Simulation summary

Crystal & Symmetry & System & Functional & Remark & Result \\
\hline
ScAg2CoF7 & Imma, orthorhombic & oxygen-on-fluorine substitution (OF) (next to 1 Sc), substitution level 1/28 & r2SCANh & not the ground state; doubtful & computed E_LUMO − E_HOMO 0.129 eV \\
V4Al3 & I4/mmm, tetragonal & (100) surface plane, film thickness 7.8 Å & r2SCAN+rVV10 & - & density of states within about 0.2 eV of the Fermi energy 0.820 states/eV per atom \\
YCoRuGe2 & I-4m2 & - & r²SCAN & doubtful: it includes the strain energy of another functional's geometry & ΔEf -0.64 eV/atom \\
α-PbO2 & - & gallium-on-lead substitution (GaPb), substitution level 1/8 & HSE06 & doubtful: it includes the strain energy of another functional's geometry & substitution energy -0.72 eV \\
NiAl5 & I4/mcm, tetragonal & - & PBEsol & - & density of states within about 0.4 eV of the Fermi energy 0.289 states/eV per atom \\
InAlPSb & P3m1, trigonal & (11-20) surface plane, film thickness 8.5 Å & PBEsol & - & E_vac − E_CBM 3.93 eV \\
In5Sn & R32 & neutral In vacancy (next to 10 In and 2 Sn), 24-atom cell & HSE06 & doubtful & density of states within about 0.4 eV of the Fermi energy 0.484 states/eV per atom \\
YScAuAg & - & (110) thin film, thickness ≈ 10 Å & r²SCAN & - & density of states within about 0.2 eV of the Fermi energy 0.849 states/eV per atom \\